Computed values

We ran HSE06 hybrid DFT on an added S atom (bonded to 3 Ga at 2.23 to 2.25 Å; 0.6 Å into the GaN from the interface at the N face (000-1) of GaN) at an N dangling bond (backed by three Ga) with S in place of the N (charge 0; 0.6 Å into the GaN from the interface at the N face (000-1) of GaN) in a stack of Al$_2$SiO$_5$/GaN(0001) (remark: one small model of the interface) and found that its IAO partial charge on S in the ground state is -0.14 e.